scheelite-type lead molybdenum oxide (temperature: 900, bands: hse06, carriers: electrons, doping: 19) was studied in AMSET without the carriers' screening of phonons (r2SCAN's bands fitted to HSE06's, with spin-orbit coupling), where its AMSET-predicted Seebeck coefficient α at 900 K for 10¹⁹ cm⁻³ electron doping equals -547 μV/K, its n-type PF_max at 900 K calculated with AMSET equals 4.6 μW/(cm K²), its (S²σ)_max along the best-performing axis (n-type, T = 900 K, AMSET) equals 6.5 μW/(cm K²), its AMSET n-type PF_best/PF_worst at 900 K and the optimal doping for the best axis equals 7.1 and its peak n-type ZT at 900 K with an assumed lattice thermal conductivity equals 0.37.